First-principles data

r2SCAN run on HfGaAl2 (P4/mmm), (111) surface finished: workfunction = 4.35 eV
r2SCAN run on Lu2C (0001) (P-3m1, #164) finished: workfunction = 3.75 eV
r2SCAN+rVV10 run on Ca4InO (Cmcm), (130) surface finished: workfunction = 3.09 eV
r2SCAN run on LaMg8 (I4/mmm), (301) surface finished: workfunction = 3.51 eV
r2SCAN run on RuV2 (211) (I4/mmm, #139) finished: workfunction = 4.02 eV
r2SCAN run on ZnPt2Ti (114) (I4/mmm, #139) finished: workfunction = 4.40 eV
r2SCAN run on Fe2Co3 (I4/mmm), (001) surface finished: workfunction = 4.00 eV
r2SCAN run on Sn2OsCoNb2 (102) (I-42d, #122) finished: workfunction = 4.29 eV
r2SCAN run on Al13Mg16 (310) (I-43m, #217) finished: workfunction = 3.83 eV
r2SCAN run on AlFe (101) (Imma, #74) finished: workfunction = 4.20 eV
rev-vdW-DF2 run on La6N2H4As5 (001) (C2/m, #12) finished: workfunction = 2.18 eV
r2SCAN run on ZnNi2Ge (211) (Fm-3m, #225), spin-restricted finished: workfunction = 4.70 eV